Crystal	System	Functional	Remark	Result
c-BN	Cd at the B position (CdB)	DFT (r2SCAN)	this charge state isn't settled	shortest Cd–N separation, defect charge +2 1.94 Å; off-centre displacement of the Cd atom at charge +2 0.01 Å; shortest Cd–N separation, defect charge +1 1.93 Å; off-centre displacement of the Cd atom at charge +1 0.01 Å
anosovite-type Ta3N5	Cd at the Ta position (CdTa), Wyckoff position 8f, coordinated by 6 N at 2.09 Å on average	DD-RSH-CAM	this charge state isn't settled	shortest Cd–N separation, defect charge -3 2.10 Å; off-centre displacement of the Cd atom at charge -3 0.16 Å